Calculated properties

At the r2SCAN+rVV10 level, the etch step (*O)2SiF2 + Cl2(g) → (*O)SiClF2 + *OCl (Cl2 breaking the Si-O back bond) on amorphous SiO2 with 4.1 F per nm² (at a site where one Si atom starts bonded to F at 1.56, F at 1.58, O at 1.60, O at 1.61 Å, 1.45 nm² cell) (remark: this method missed its lab check on barriers; a lower path may exist; one patch of a glass that a learned potential made; one site of one small amorphous model; the surface is metastable, as it has a lower form) shows an energy barrier from the adsorbed state of 2.96 eV, an energy of the TS referenced to the separated reactants of 2.59 eV, an E_a,rev of 1.21 eV and a maximum energy climb along the reaction path, from any state to a later one of 2.96 eV.